Calculated properties

Within RPBE//rev-vdW-DF2, Co(CO)3(NO)* dissociation to Co(CO)3* and NO* on the Si-terminated CoSi2(111) surface at a precoverage of 5.4 I nm⁻² (surface cell area 1.12 nm²) (remark: only an estimate, as no saddle converged; the reactant is unbound in this method, so this means little) is found to have an activation barrier relative to the adsorbed reactant of 2.38 eV. The Li_Zn–N_O complex in InGaZnO4 [P2/m] (ordered cation arrangement, at the O site with 2 Ga and 2 Zn nearest neighbours, mean distance 2.03 Å, net magnetization 2 μB in charge state +2 and 1 μB in charge state +1, metastable structure in charge state +2) was studied in r2SCAN (remark: one charge is never the lowest (negative U); one charge would lose its carrier to a band; such values missed their lab check), where its effective vibrational energy ħΩ of the charge +2 state along the +2/+1 configuration coordinate equals 19 meV, its structural relaxation energy of the q = +1 state from the atomic positions of the q = +2 state equals 1.35 eV, its Huang–Rhys factor S for relaxation in charge state +1 from the geometry of charge state +2 equals 49 and its effective vibrational energy ħΩ of the charge +1 state along the +2/+1 configuration coordinate equals 24 meV. An O atom (bonded to 3 In and 1 Zn; 3.01 Å from the defect) at an O vacancy holding one H (charge +1; as H on metal; the missing O was bonded to 3 In and 1 Zn; nearest metals In at 2.1 Å, In at 2.2 Å, Zn at 2.6 Å, In at 2.7 Å and Zn at 2.9 Å) in amorphous InGaZnO_x (In/Ga/Zn molar ratio 3/1/1) was studied in r2SCAN (remark: not checked against measurements; a learned potential made the glass; without the cell's charged background, about 0.2 eV higher per unit of positive charge; with the core hole its sign may differ), where its O 1s BE shift (initial state only) vs. mean O BE of the defect-free film equals -0.07 eV and its ΔE_B(O 1s, initial state) with respect to the same site in the defect-free cell equals 0.07 eV. the molecular N2 interstitial defect in amorphous InZnO (In/Zn = 1/3) (at a site beside a void where it rests at charge 0 as an N2 molecule, with N bonded to In at 2.47 Å, and N bonded to Zn at 2.18 Å, Fermi level at the conduction band minimum, against N2 gas) was studied in HSE06 (relaxed in HSE06) (remark: a learned potential made the glass; not checked against measurements; without dispersion; one site in one model; includes a lasting rearrangement of the glass), where its formation energy of the defect in the 0 charge state equals 1.88 eV. The point defect Se_O in monoclinic HfO2 [P2_1/c] (charge +3, spin 1/2, on the O site with 3 Hf at a mean 2.08 Å, about C1 symmetry, nucleus: O with 4 Hf at 2.11 to 2.27 Å, 2.89 Å from the atom with the most spin) was studied in HSE06 (remark: this charge is never the stable one), where its ¹⁷O A_iso equals -8.09 MHz, its ¹⁷O anisotropic HFCC A_aniso (A∥ = A_iso + 2A_aniso) equals -3.06 MHz, its ¹⁷O quadrupole coupling constant equals -1.01 MHz, its asymmetry parameter of the electric-field-gradient (EFG) tensor equals 0.22, its site spin magnetisation (Voronoi-cell integration) equals 0.020 electrons and its s-orbital spin population in the atom's PAW sphere equals 0.001 electrons. The band of the twist of GeH2 bonded to two Ge (one mode per cell) at the reacting site after the step Ge2H6(g) → Ge2H5* + H* (at neighbouring atoms of two dimers in one row (bare Si and bare Ge)) on (2×1) reconstruction of clean Si(001) (cell area 2.4 nm²) was studied in r²SCAN+rVV10 (remark: the product may have lower forms), where its weight of the assigned motion in the band equals 74 %. In-substituted perovskite CaTiO3 (1 In_Ti + 1 H_i per 8 f.u.) (lowest-energy config. found, stress = 0, SG P1, pseudocubic a ≤ b ≤ c) was studied in PBEsol on r²SCAN+rVV10 geometries (remark: not checked against measurements), where its average calcium Born charge along a equals 2.49 e, its mean Born effective charge Z*_bb of Ca equals 2.42 e, its mean calcium Born dynamical charge along c equals 2.42 e, its average titanium Born charge along a equals 6.25 e, its mean Born effective charge Z*_bb of Ti equals 6.10 e and its mean titanium Born dynamical charge along c equals 6.02 e. Ta on Al's site in α-Al2O3 [R-3c] (net spin 1 μB at charge -3 and 0 μB at charge -4, in a metastable form at charge -3) was studied in HSE06 (remark: one charge is never the lowest (negative U); an unsure charge correction; such values missed their lab check), where its PL FWHM (0 K, hole capture, initial charge -4) equals 0.64 eV. Within r²SCAN+rVV10, a top Hf atom (originally bonded to 6 F) carrying 2 py (py = pyridine) on HfOF2 in the amorphous phase (1.39 nm² surface cell) (remark: a state may be metastable; one site of one small amorphous model) is found to have a Bader partial charge on the hafnium atom of 2.82 e, a summed ligand Bader charge of 0.27 e, an outward displacement of the Hf atom of -0.17 angstrom, a shortest Hf-surface bond distance, d_min of 2.07 angstrom and a remaining surface coordination of the Hf atom, ligands excluded of 6. An N atom (bonded to N, and to N of the surface) of intact adsorbed N2O on clean AlN(10-10) slab (surface concentration Γ = 1.08 nm⁻²) was studied in HSE06 ΔSCF on r²SCAN+rVV10 geometries (remark: its lab check passed, but had no case like this), where its N 1s BE (vs. E_vac of the adsorbate-free surface, one-point calibration to experiment) equals 405.01 eV and its E_B(N 1s) − E_B(substrate N 1s) equals 3.89 eV. the reaction HI* → H* + I* on Rh(111) precovered with 2.5 Me-amd per nm² (1.57 nm² cell, Me-amd: N,N'-dimethylacetamidinate) was studied in harmonic transition-state theory on optB88-vdW//rev-vdW-DF2 (remark: the same calculation in rev-vdW-DF2 missed its lab check on clean surfaces' barriers; the saddle is mainly another motion than the bond's breaking), where its lg(k_fwd/s⁻¹) at 200 °C equals 12.2, its lg(k_fwd/s⁻¹) at 300 °C equals 12.3, its lg(k_fwd/s⁻¹) at 400 °C equals 12.3 and its log10 of the backward rate constant in site⁻¹ s⁻¹ at 300 °C and unit coverages equals -4.3. Within PBEsol, titanium atoms randomly occupying ruthenium lattice sites in Ru [P6_3/mmc] (6.2 defects per 100 lattice sites) is found to have an electronic density of states at the Fermi energy, N(E_F) of 0.83 states/(eV atom). Within r²SCAN+rVV10, a surface Si atom (bonded to 2 Si and Ge, and to Cl of the adsorbate; 0.7 Å below the adsorbate-free surface's top heavy atom) beside reacted AlMe2Cl (split into CH3AlCl (on Ge and Si) and CH3 (on Si)) on (100)-oriented Si0.5Ge0.5 with a bare surface (tilted dimers, p(2×2) superstructure) (surface concentration Γ = 0.82 nm⁻²) (remark: one random arrangement of the alloy; other products may be lower) is found to have a bonded Si–Si distance of 2.36 angstrom, a silicon–germanium bond length of 2.49 angstrom and a Si(surface)-Cl(adsorbate) bond distance of 2.44 angstrom. Within r2SCAN, a Ga atom (neighbours O at 1.82, 1.83, 1.84 and 1.98 Å; nearest metal Ga at 3.11 Å; 2.52 Å from the defect) at interstitial H (charge +1; as a hydroxyl; nearest metals Zn at 2.4 Å, Ga at 2.5 Å, In at 2.6 Å, In at 2.8 Å and In at 2.9 Å) in amorphous InGaZnO_x (In/Ga/Zn molar ratio 4/1/1) (remark: not checked against measurements; a learned potential made the glass; without the cell's charged background, about 0.2 eV higher per unit of positive charge; with the core hole its sign may differ) is found to have a Ga 1s BE shift (initial state only) vs. mean Ga BE of the defect-free film of 0.56 eV and a ΔE_B(Ga 1s, initial state) with respect to the same site in the defect-free cell of 0.43 eV. Within r²SCAN ΔSCF on r²SCAN+rVV10 geometries, a surface O atom (bonded to H and Si, and to V of the adsorbate; level with the adsorbate-free surface's top heavy atom) beside the adsorbed product of the step O-VCl3* + H2O + H2O → O-VCl2(OH)* + HCl + H2O (earlier: VCl4 binds at O-H and loses Cl as HCl) on α-cristobalite SiO2(101) surface with 4.9 single silanol groups per nm² (surface concentration Γ = 0.61 nm⁻²) (remark: its lab check passed, but had no case like this; the product may have lower forms) is found to have an O 1s BE (vs. E_vac of the adsorbate-free surface, one-point calibration to experiment) of 539.37 eV, an E_B(O 1s) − E_B(substrate O 1s) of 1.40 eV, an O 1s initial-state shift vs. the substrate line of 1.20 eV and an O 1s final-state shift vs. the substrate line of 0.20 eV. Within RPBE//r²SCAN+rVV10, the reaction 1/2 S2(g) → S(surface) on (11-20) face of 4H-SiC, initially bare, after uptake of 3.7 S per square nanometre (1.07 nm² surface cell) (remark: r2SCAN+rVV10 missed its lab check on metals) is found to have an average reaction energy from zero to this coverage of -1.96 eV and a mean differential reaction energy over the coverage step from 0.9 per nm² to this coverage of -2.03 eV. the oxidation of the germanium model compound Ge(GeH3)2(OH)–GeH3 at its Ge–Ge bond by the ClO⁻ anion in water (3 extra explicit waters, c(etchant) = 1 mol/L, oxidation in one step) was studied in LC-ωPBE-D3(BJ)/SMD//B3LYP-D4 (remark: this method missed its lab check), where its complexation free energy at 25 °C (reactant complex minus separated reactants) equals 23.9 kJ/mol, its Gibbs energy of the transition state relative to the separated reactants (2 Ge-O bonds form, Ge-Ge breaks and O-Cl breaks, 25 °C) equals 113.3 kJ/mol and its ΔG_PC relative to isolated reactants (T = 25 °C) equals -325.7 kJ/mol. Within G0W0@ωB97X-D3(BJ)//ωB97X-D3(BJ), gaseous WHF (name: fluorohydridotungsten) (remark: not checked against measurements) is found to have an E_B of occupied level 1 (numbered from the HOMO, degenerate levels grouped) of 8.4 eV, an E_B of occupied level 2 (numbered from the HOMO, degenerate levels grouped) of 9.0 eV, an E_B of occupied level 3 (numbered from the HOMO, degenerate levels grouped) of 9.0 eV, an E_B of occupied level 4 (numbered from the HOMO, degenerate levels grouped) of 11.4 eV, an E_B of occupied level 5 (numbered from the HOMO, degenerate levels grouped) of 12.0 eV and an E_B of occupied level 6 (numbered from the HOMO, degenerate levels grouped) of 14.6 eV. Within transition-state theory on HSE06//r²SCAN+rVV10, an isolated Zn atom adsorbed on diamond(111) capped by a full monolayer of H, one per top C atom (remark: the same calculation in r2SCAN+rVV10 missed its lab check on barriers; a barrier under about 0.01 eV isn't resolved; the prefactor is assumed, and may be tenfold off; only a scale, as the barrier is under 3 kT) is found to have a surface-diffusion hop rate per path, lowest-barrier direction, 25 °C of 5.7e+12 s⁻¹, a surface-diffusion hop rate per path, lowest-barrier direction, 100 °C of 7.3e+12 s⁻¹, a surface-diffusion hop rate per path, lowest-barrier direction, 250 °C of 1e+13 s⁻¹ and a surface-diffusion hop rate per path, lowest-barrier direction, 400 °C of 1.4e+13 s⁻¹. A Ga atom (bonded to 4 O at 1.81 to 1.87 Å; 3.4 Å from the defect's centre; 0.2 Å into the amorphous In3GaZn2O8 from the interface) at an O vacancy with added NH (charge +3; spin moment 1 μB; 1.0 Å into the amorphous In3GaZn2O8 from the interface) in a stack of amorphous Al2O3 on amorphous In3GaZn2O8 was studied in PBEsol ΔSCF on HSE06 geometries (remark: atoms' shifts narrowly missed their lab check; one small model of the interface; includes a wider rearrangement of the stack; atoms move off their sites), where its gallium 2p chemical shift excluding final-state screening, referred to the average photoemission line inside the amorphous In3GaZn2O8 film without the defect equals 0.39 eV and its final-state term in ΔE_B(Ga 2p), taking the interior mean of the defect-free amorphous In3GaZn2O8 as zero equals 0.17 eV. An O atom (bonded to 3 In and 1 Ga at 2.02 to 2.16 Å) in amorphous indium gallium oxide with an atomic In:Ga ratio of 3:1 (defect-free quenched configuration #8) was studied in LAK on r²SCAN geometries (remark: such values missed their lab check; a learned potential made the glass), where its ¹⁷O quadrupolar coupling constant C_Q equals -0.96 MHz. PtAl2 [Fm-3m] (fluorite structure, equibiaxial tensile strain in the (110) plane, relaxed along the plane normal) was studied in r2SCAN, where its relative volume change at 0.8% biaxial strain equals 0.7 %, its relative volume change at 2% biaxial strain equals 1.5 % and its relative volume change at 3% biaxial strain equals 1.9 %. Within PBE0-D3(BJ) on r²SCAN+rVV10 geometries, the reaction Zr-O + CH3OH → Zr-OCH3 + H-O of one molecule with one Zr-O bond in glassy ZrO2 (one 2.18 Å Zr–O bond selected for low product energy, attacked Zr with 6 O neighbours, leaving O with 4 Zr neighbours at 100°, 103° and 106° to the bond) (remark: a learned potential made the glass) is found to have a calculated electronic gap of the cell at k = 0 before the gas molecule enters of 6.01 eV and a calculated Γ-point band gap of the supercell in the pre-reaction complex of 5.98 eV. Within RPBE//rev-vdW-DF2, MoBr4* + Si* → MoBr3* + SiBr* at the Si-terminated (110) facet of Mo3Si with 8.9 Si per nm² already preadsorbed (surface cell area 1.35 nm²) (remark: an adsorbed state may be short-lived; only an estimate, as no saddle converged) is found to have an energy barrier measured from the isolated adsorbed reactants of 0.79 eV. wurtzite Al0.67Sc0.33N with Hf on 8.33% of the cation sites and C on 8.33% of the anion sites (stress-free, one quasi-random Al28Sc16Hf4C4N44 cell) was studied in LDA, where its ε_⊥(0) relative to c at fixed strain equals 10.77 and its clamped static relative permittivity along the c axis equals 18.16. Within a mean-field microkinetic model on rev-vdW-DF2 (worse than guessing on published processes), thermal ALD of Cu on Cu(111) from Cu(P(CH3)3)Cp, then N2H4 (doses: 10 Pa for 2 s then 100 Pa for 10 s, with 5 s purges) (remark: this model missed its lab check; the precursor already loosens a ligand as it lands; the model has no sink for the precursor's carbon, so any that stays limits growth; self-limited growth) is found to have a net number of Cu atoms deposited per unit area per cycle at 200 °C of 0.71 atoms/nm², a net number of Cu atoms deposited per unit area per cycle at 300 °C of 3.2 atoms/nm² and a net number of Cu atoms deposited per unit area per cycle at 400 °C of 4.4 atoms/nm². Within r²SCAN with a full core hole, an O atom (neighbours Ga at 1.84 Å (which has 4 O), Ga at 1.90 Å (5 O), In at 2.11 Å (5 O); 2.9 Å from the defect) at an O vacancy (charge +2; the missing O was bonded to 2 Ga and 1 Zn; nearest metals Ga at 1.9 Å, Zn at 2.6 Å, Ga at 2.6 Å, Ga at 3.3 Å and Zn at 3.4 Å) in amorphous InGaZnO_x (In/Ga/Zn molar ratio 1/3/2) (broadened by 1 eV, energy scale aligned to the experimental peak of ZnO) (remark: not checked against measurements; a learned potential made the glass) is found to have an O K-edge absorption cross section at the 1st of 5 peaks of 0.91 Mb, an O K-edge XAS intensity at the top of peak 2 of 5 (as a cross section) of 1.13 Mb, an absolute height of the 3rd of 5 oxygen K-edge absorption peaks of 0.58 Mb, a cross section at the 4th of 5 maxima in the O K-edge XANES of 0.45 Mb and a cross section at the 5th of 5 maxima in the O K-edge XANES of 0.43 Mb. the reaction SiIOCH(CH2N(CH3)2)(CH3)* → dmap* + SiI* on Ni/Si-terminated NiSi(010) (axes b < a < c) (dmap: 1-dimethylamino-2-propoxide) was studied in RPBE//rev-vdW-DF2 (remark: the saddle has no imaginary mode on a rigid slab), where its activation barrier relative to the adsorbed reactant equals 0.19 eV. Ti substituting for Mo at the coincidence interface of tetragonal MoSi2(110) with Ta-terminated WC-type TaN(0001) (one solute atom per 0.71 nm², matched at 4:9 surface cells, rotated by 0.1°, TaN strained by 2.8% and 2.5%) was studied in RPBE (remark: not checked against measurements; an idealized interface, with no sites tried inside the TaN), where its solute binding energy at the most stable site relative to a substitutional site in bulk MoSi2, negative if bound equals -0.41 eV. Within r2SCAN, the Mg_Ga–V_Ga complex in zinc-blende GaP [F-43m] (lowest formation energy configuration for each q) (remark: not checked against measurements) is found to have a lowest eigenvalue of the elastic dipole tensor in charge state -2, with the Fermi level at the VBM (positive for lattice expansion) of -22.5 eV, an intermediate principal value of the elastic dipole tensor (positive = expansive) for charge state -2, Fermi level at the VBM of -0.1 eV and a largest principal elastic dipole component, q = -2, Fermi level referenced to and set at the VBM (positive sign for lattice dilation) of 1.0 eV. the combined attack of HF(aq) and H3O⁺(aq) that cleaves the Si–N bond in silicon nitride modeled as the cluster SiF3-NHSiF3 (microsolvated by 3 additional H2O, c(preassociated etchant) = 1 mol/L, associative path) was studied in ωB97M-V/SMD//B3LYP-D4 (remark: this method missed its lab check; in ωB97M-V/SMD it lies below a neighboring minimum, so is no barrier from that side), where its Gibbs free energy of the first transition state (Si-F bond formation and H transfer) relative to the separated reactants at 25 °C equals 27.2 kJ/mol. Within r²SCAN with HSE06 band edges, the point defect Pb_Al in normal spinel MgAl2O4 (remark: spin-orbit coupling matters here, and is left out; a charge may not be stable; the host's gap may be too narrow; this method missed its lab check) is found to have a (+/0) thermodynamic transition level above the valence band edge of 3.97 eV, a (+/0) thermodynamic transition level below the conduction band edge of 3.21 eV, a (0/-) thermodynamic transition level above the valence band edge of 4.05 eV and a (0/-) thermodynamic transition level below the conduction band edge of 3.13 eV.